Q: What does r2SCAN+rVV10 give for P63/mmc MoS2(0001) on P3121 GaPO4(0001)?
A: The shortest nearest-neighbour distance across the interface is 2.68 angstrom and the dipole-induced potential shift at the interface is -0.68 eV.